* Tl2SrThCl8 [Pmmm]: r2SCAN+rVV10 Tl 6s orbital occupancy per atom 2.0, Tl 6s-band center vs. VBM (occupied states) -2.87 eV, Tl 6p orbital occupancy per atom 0.7, Th 6d orbital occupancy per atom 1.9, Th 5f orbital occupancy per atom 0.6, Th 5f-band center vs. VBM (occupied states) -2.18 eV
* Au1 Sn3 Te4 [R3m]: r2SCAN+rVV10 average Bader volume per Au atom 28.3 Å3, average Bader volume per Sn atom 25.3 Å3, average Bader volume per Te atom 35.9 Å3
* Ag3PbCl8 [Cm]: HSE06 theoretical electronic band gap 0.00 eV
* Ca1 Cr1 O12 P3 Ti1 [R3c]: r2SCAN+U E above hull 0.0 meV per atom, mass per unit volume 3.09 g/cc
* Cs2 F4 Hg1 [I4/mmm]: r²SCAN electron effective mass m* 0.64 m₀
* CsV(C2O4)2·6H2O [C2/m]: r2SCAN+U+rVV10 Cs 5p orbital occupancy per atom 6.0, Cs 5p-band center vs. VBM (occupied states) -6.81 eV, V 3d orbital occupancy per atom 3.1, V 3d-band center vs. VBM (occupied states) -1.91 eV, H 1s orbital occupancy per atom 0.4, H 1s-band center vs. VBM (occupied states) -8.05 eV
* ScNi4B [P6/mmm]: r²SCAN ε_2^inter(3 eV) 10, ε_2^inter(5 eV) 6.9
* Ga4 Ho1 Ti2 [I4/mmm]: r²SCAN density of states at the Fermi level 0.51 per eV per atom
* Bi2 Cu1 Mn1 S5 [Cmc21]: r²SCAN magnetic moment 0.44 Bohr magnetons per atom
* Br9 Cr2 Pb1 Rb3 [Cm]: r2SCAN+U+rVV10 average Bader volume per Rb atom 30.7 Å3, average Bader volume per Pb atom 23.9 Å3, average Bader volume per Cr atom 12.4 Å3, average Bader volume per Br atom 38.4 Å3
* Tl4HgCl6 [P4/mnc]: r2SCAN+rVV10 Cl 3p-band center vs. VBM (occupied states) -2.03 eV
* Y2Ti4Al3C3 [C2/c]: r²SCAN occupied C 2p band centre relative to E_F -2.98 eV
* Au2 Ca3 Sr2 [C2/m]: r²SCAN formation enthalpy -0.53 eV atom⁻¹
* Mg1 Mn1 O4 Si1 [Pnma]: r2SCAN+U shear modulus G 62.8 GPa, Young's modulus E 162 GPa, transverse contraction ratio 0.29, mass per unit volume 3.68 g/cc, bulk modulus B 127 GPa, Ranganathan–Ostoja-Starzewski anisotropy index 0.34
* C2H8NO2P [P21/c]: r2SCAN+rVV10 C 2p orbital occupancy per atom 3.4, C 2p-band center vs. VBM (occupied states) -4.25 eV, H 1s orbital occupancy per atom 0.6, H 1s-band center vs. VBM (occupied states) -5.61 eV, P 3p orbital occupancy per atom 1.5, P 3p-band center vs. VBM (occupied states) -4.62 eV
* Bi1 Cu3 O4 [Pm-3n]: r²SCAN (remark: metallic, and in good metals electrons carry most of the heat) ratio of bulk modulus to shear modulus 3.47, longitudinal acoustic velocity 5.33 km s⁻¹, transverse wave speed c_T 2.43 km s⁻¹, Debye velocity 2.74 km s⁻¹, Debye temperature 361 K, minimum phonon thermal conductivity 1.1 W m⁻¹ K⁻¹
* Ni1 Pt6 Rh2 [C2/m]: r²SCAN mean Bader charge on nickel atoms 0.52 e, mean Bader charge on rhodium atoms 0.17 e, mean Bader charge on platinum atoms -0.14 e
* Ba2 Sn2 Zn1 [C2/m]: r²SCAN avg. Im ε_inter for λ from 800 to 2500 nm 15
* K2CuP [Cmcm]: r2SCAN+rVV10 C11 58.4 GPa, C12 12.5 GPa, C13 8.9 GPa, C22 52.8 GPa, C23 27.3 GPa, C33 43.4 GPa
* Ca1 Mg14 Zr1 [P4/mmm]: r²SCAN ε_2^inter(0.5 eV) 92, ε_2^inter(0.75 eV) 91, ε_2^inter(1 eV) 67, ε_2^inter(1.25 eV) 47, ε_2^inter(1.5 eV) 35, ε_2^inter(2 eV) 19
* Al4 Co1 Mn3 [P4/mmm]: r²SCAN volume 13.2 Å^3/atom
* Li2 O3 Ta1 [Fddd]: r²SCAN average Bader volume per Li atom 3.0 Å3, average Bader volume per Ta atom 10.2 Å3, average Bader volume per O atom 13.7 Å3
* Cs1 F5 K2 Pd1 [P4/mbm]: r²SCAN average Bader volume per Cs atom 33.3 Å3, average Bader volume per K atom 18.4 Å3, average Bader volume per Pd atom 19.2 Å3, average Bader volume per F atom 15.4 Å3
* Ag5 Ga6 Mg1 [C2/m]: r²SCAN Drude plasma energy ħΩ_p 7.16 eV, v_F,rms 10.9 ×10⁵ m/s, product of resistivity and mean free path 11.0 ×10⁻¹⁶ Ω m², smallest principal plasma frequency 6.04 eV, largest intraband plasma frequency 7.80 eV, resistivity scaling figure of merit ρλ for the best axis 9.67 ×10⁻¹⁶ Ω m²